{"compound": "rock-salt PbSe", "system": "manganese interstitial defect (Mn_i)", "method": "r2SCAN+rVV10", "distance from the Mn atom to its nearest neighbour, Se (charge +2) [Å]": 2.55}
{"compound": "free-standing 2H-MoSe2 ML with Mn at one Mo site and an H atom adsorbed beside it", "method": "HSE", "remark": "the same atoms are lower as another defect; such sites, shapes and spins missed their lab check", "distance from the Mn atom to its nearest neighbour, Se (charge +1) [Å]": 2.42, "Bader charge of the Mn atom (charge +1) [e]": 0.99, "distance from the H atom to its nearest neighbour, Se (charge +1) [Å]": 1.48, "height of the H atom above the sheet's outer atomic plane (charge +1) [Å]": 1.21, "Bader charge of the H atom (charge +1) [e]": -0.06, "distance from the Mn atom to its nearest neighbour, Se (charge 0) [Å]": 2.41}
{"compound": "rhombohedral Bi2Se3", "space_group": "R-3m", "system": "interstitial Mn", "method": "HSE", "remark": "this charge state isn't settled", "distance from the Mn atom to its nearest neighbour, Se (charge +2) [Å]": 2.72}